DFT results

clean Al(110) surface after uptake of 6.7 O atoms/nm², 0.90 nm² surface cell / r²SCAN+rVV10 (remark: a rebuilt layer, which a real surface needn't reach; from a provisional projection) / bond-averaged O-Al ICOHP for added O atoms with Al coordination number 3: -5.28 eV / ICOBI_avg (O–Al) for added O with 3 O–Al bonds: 0.52